SiH2Cl2 on hydroxyl-covered α-Al2O3 (0001) with μ1-OH and bridging OH densities of 5.1 and 5.1 nm⁻², respectively, molecular adsorption, coverage 0.73 nm⁻²
functional: r²SCAN+rVV10
remark: at best metastable, as a reacted form is lower in r2SCAN+rVV10
Bader charge on the adsorbate (net, positive for electron loss): 0.05 e
adsorption-induced vacuum level shift: 0.24 eV

uncovered (110) face of molybdenum, band of the N-C stretch of CH3 bonded to N (one mode per cell) at the reacting site after the step NMe2* → NMe* + CH3* (earlier: NMe2 is adsorbed alone), 1.1 nm² per periodic cell
functional: r²SCAN+rVV10
remark: such values missed their lab check in r2SCAN+rVV10; the product may have lower forms
harmonic frequency: 1072 cm^-1

cubic GaP (space group F-43m), Ga knock-on, primary knock-on atom with 4 bonds to P, initial kinetic energy 11.9 eV, directed along [0.34 0.92 -1], 49° from head-on with a bonded neighbor, aimed 1.0 Å wide of the Ga atom 3.7 Å ahead, one 144-atom simulation at 0 K
functional: r²SCAN molecular dynamics
primary knock-on atom (PKA) kinetic energy Ek at a simulation time of 59.97 fs: 2.57 eV
primary knock-on atom (PKA) kinetic energy Ek at a simulation time of 89.34 fs: 0.97 eV
primary knock-on atom (PKA) kinetic energy Ek at a simulation time of 131.08 fs: 0.19 eV
primary knock-on atom (PKA) kinetic energy Ek at a simulation time of 193.69 fs: 0.03 eV
primary knock-on atom (PKA) kinetic energy Ek at a simulation time of 292.82 fs: 0.01 eV
primary knock-on atom (PKA) kinetic energy Ek at a simulation time of 433.7 fs: 0.15 eV

SiMe3Cl adsorbed on bare anatase TiO2(001), coverage 0.78 per nm², reacted: split into SiC3H9 (on O) and Cl (on Ti), 1 Si-Cl bond opened
functional: RPBE-D3//r²SCAN+rVV10
remark: not checked against measurements; the real surface's reconstruction is left out; the surface is metastable, as it has a lower form; other products may be lower
reactive adsorption energy relative to the gas-phase molecule (negative = exothermic): -2.03 eV

monoclinic ZrO2 (space group P21/c), Sb on Zr's site, net spin 0 μB at charge +1 and 1 μB at charge 0
functional: HISS
remark: one charge is never the lowest (negative U)
generalized coordinate change ΔQ, charge states +1/0: 2.75 amu^½ Å
largest atom displacement on changing charge state, +1/0: 0.33 angstrom

a-In-Ga-O (cation ratio In:Ga = 1:2), O atom (bonded to 2 Ga; to 1 In and 2 Ga without the defect; 3.68 Å from the defect) at an O vacancy holding two H (charge +2; as one H on metal and a hydroxyl; the missing O was bonded to 2 In and 1 Ga; nearest metals Ga at 1.9 Å, In at 2.7 Å, Ga at 3.0 Å, Ga at 3.2 Å and In at 3.4 Å)
functional: r2SCAN meta-GGA
remark: not checked against measurements; a learned potential made the glass; without the cell's charged background, about 0.2 eV higher per unit of positive charge; with the core hole its sign may differ
initial-state chemical shift of the O 1s binding energy from its mean in the defect-free film: -0.07 eV
O 1s binding energy shift in the initial-state approximation, relative to the same atom without the defect: -0.38 eV

cyclo[CH2CHCHCH2CHCHCHCH]* + * → cyclo[CH2CHCHCHCHCHCHCH]* + H* over Rh(100)
functional: harmonic transition-state theory on rev-vdW-DF2
remark: this method missed its lab check on barriers
log10 of the forward rate constant in s⁻¹ at 200 °C: 7.3
log10 of the forward rate constant in s⁻¹ at 300 °C: 8.3
log10 of the forward rate constant in s⁻¹ at 400 °C: 9.0
log10 of the backward rate constant in site⁻¹ s⁻¹ at 300 °C and unit coverages: 2.9
log10 of the reactive sticking coefficient at 300 °C: 0.0

β-Si3N4(0001) with 6.0 F per nm² and 6.0 NH per nm², recoil ejection of H from the surface, kick 50° from the outward normal at a random open azimuth to the H atom, which has 1 H-N bond to the surface and lies 0.45 Å below the highest atom, 1.50 nm² cell at 0 K, one trajectory after a recoil of 7.674 eV
functional: r²SCAN molecular dynamics
kinetic energy of H along the surface normal at t = 2.5 fs: 1.15 eV
kinetic energy of H along the surface normal at t = 14.07 fs: 0.03 eV
kinetic energy of H along the surface normal at t = 23.62 fs: 0.35 eV
kinetic energy of H along the surface normal at t = 29.57 fs: 0.46 eV
kinetic energy of H along the surface normal at t = 34.5 fs: 0.58 eV
kinetic energy of H along the surface normal at t = 39.26 fs: 0.58 eV

monoclinic HfO2 (space group P2_1/c), H in an interstitial position paired with an O self-interstitial, spin state with total moment 1 μB for defect charge 0 and 0 μB for defect charge -1
functional: DD-r²SCAN
remark: one charge is never the lowest (negative U); such values missed their lab check
vertical luminescence energy for conduction-band electron capture, initial defect charge 0: 2.70 eV
E_abs for electron photoemission to the conduction band from q = -1 (vertical): 6.02 eV

α-quartz SiO2 (space group P3_221), B in an interstitial position, spin magnetic moments of 0 and 1 μB in charge states +1 and 0, respectively, metastable in charge state 0
functional: DD-r²SCAN + one-dimensional multiphonon theory with HSE06 coupling
remark: one charge is never the lowest (negative U); from an extrapolated curve; near or past the s-wave limit, so it only shows fast capture; such values missed their lab check badly, and real capture can be far faster
direct multiphonon-emission cross section for conduction-band electron capture at 300 K, q = +1: 2.8e-13 cm²

diffusion of the pair of substitutional Pt and a vacancy on Ni sites along the Σ3 (111)[1-10] symmetric tilt grain boundary in CsCl-type NiAl
functional: RPBE
remark: not checked against measurements; a lower path may exist
ΔEm ([1-10]): 2.31 eV
ΔEm ([11-2]): 2.31 eV
excess migration barrier over bulk for the easiest direction: -0.29 eV
migration barrier in the easiest direction minus the bulk's, plus the segregation energy: -0.69 eV

PtS2 under PtSSe (S-Pt-Se from the bottom), AbC CaB-stacked bilayer, registry given bottom first, anions in caps, strained to a shared lattice constant a
functional: optB86b-vdW
remark: not checked against measurements
electrostatic potential of the top vacuum region relative to the bottom one: 703.7 mV

gas-phase dissociative electron attachment e⁻ + Sn(allyl)Cl3 → Sn(allyl)Cl2⁻ + Cl
functional: CCSD(T)//ωB97X-D3(BJ)
remark: not checked against measurements
thermodynamic threshold (T = 0 K): 0.40 eV

4H-SiC, substitutional O on the C site paired with a vacancy on the C sublattice, hk configuration on C sites, total magnetic moment 1 μ_B for q = +3 and 0 μ_B for q = +2
functional: HSE06 hybrid DFT
remark: one charge is never the lowest (negative U); the pair isn't bound at some charges; such values missed their lab check
emission linewidth at 0 K for electron capture by the +3 charge state: 0.42 eV

the gas-phase ligand exchange Cu(P(CH3)3)Cp + AlH3 → CuH(P(CH3)3) + AlH2Cp
functional: ωB97M-V//ωB97X-D3(BJ)
remark: not checked against measurements
ΔrG(200 °C, 1 bar): 22.0 kJ mol⁻¹
ΔrG(300 °C, 1 bar): 19.3 kJ mol⁻¹
ΔrG(400 °C, 1 bar): 16.4 kJ mol⁻¹

excess Co atom in non-crystalline Nb2O5, in the 0 charge state, mean over the most stable site of each cell
functional: r2SCAN meta-GGA
remark: a learned potential made the glass; charge or spin leaves the guest in some cells
Bader effective charge of Co, positive for electron loss: 0.93 e
total magnetization: 1 μ_B

amorphous phase of In-Ga-Zn-O with 2:1:1 cation stoichiometry, O atom (neighbours Ga at 1.84 Å (which has 5 O), In at 2.11 Å (6 O), In at 2.30 Å (6 O), In at 2.39 Å (5 O); 2.74 Å from the defect) at interstitial H (charge -1; as H on metal; nearest metals In at 1.8 Å, Ga at 1.9 Å, Ga at 2.7 Å, Ga at 3.2 Å and In at 3.2 Å)
functional: r²SCAN ΔSCF
remark: not checked against measurements; a learned potential made the glass; the structure isn't a minimum in HSE06; usually not the lowest form at this charge; includes a lasting rearrangement of the glass; without the cell's charged background, about 0.2 eV higher per unit of positive charge
O 1s binding energy relative to the average for oxygen in the defect-free film: -0.26 eV

amorphous In-Zn oxide (In:Zn = 1:3), O atom (bonded to 2 In and 1 Zn; 2.64 Å from the defect) at an O vacancy (charge +2; the missing O was bonded to 1 In and 3 Zn; nearest metals Zn at 2.2 Å, Zn at 2.2 Å, In at 2.6 Å, Zn at 2.6 Å and Zn at 3.5 Å)
functional: LAK on r²SCAN geometries
remark: such values missed their lab check; a learned potential made the glass
¹⁷O quadrupolar coupling constant C_Q: -3.99 MHz

uncovered (110) face of tungsten, band of the antisymmetric Mo-F stretch of F bonded to Mo and W (mixed with the W-F stretch of F bonded to Mo and W; 2 modes per cell) at the reacting site after the step MoF6 → MoF5* + F*, 1.1 nm² per periodic cell
functional: DFT (PBEsol)
remark: not checked against measurements; the product may have lower forms
per-cell infrared absorption intensity for light polarized normal to the surface: 0.2 km/mol

2H-AlN, substitutional Li on the Al site paired with substitutional Ti on the Al site, charge -1, atom: Li with 4 N at 1.99 to 2.12 Å, part of the defect
functional: r2SCAN meta-GGA
Li Bader charge q (ground state): 0.83 e

am-Ga2O3, Ga atom (bonded to 4 O; 1.92 Å from the defect) at an O vacancy (charge +2; the missing O was bonded to 3 Ga; nearest metals Ga at 1.9 Å, Ga at 2.4 Å, Ga at 2.7 Å, Ga at 3.0 Å and Ga at 3.2 Å)
functional: r2SCAN meta-GGA
remark: such values missed their lab check; a learned potential made the glass
⁷¹Ga NMR quadrupolar coupling parameter C_Q: -16.2 MHz
electric field gradient asymmetry parameter: 0.23

calcium-doped wurtzite ZnO (25% of cation sites), (0001) film, equibiaxial strain 0%, one SQS realization (Zn36Ca12O48), lowest unconstrained path found for polarization switching in 48 f.u.
functional: HSE06 on r²SCAN+rVV10 geometries
calculated energy band gap (at the transition state): 3.15 eV

GaN (space group F-43m)
functional: r2SCAN meta-GGA
lattice constant a: 4.504 angstrom
observed: a = 4.53 Å (zincblende)

polar orthorhombic (Pca21) ZrO2 with uncompensated vacancies on 1.56% of the O sites, (111) film at -2% biaxial strain, Zr32O63 cell, uniform polarization reversal with the polar and spacer layers swapping roles
functional: DFT-LDA
remark: not checked against measurements
ferroelectric switching barrier: 31.3 meV per formula unit
E_reversed − E_initial (dopants fixed in place): 6.0 meV per formula unit
c-axis spontaneous polarization, half the polarization change on switching: 61.5 μC/cm²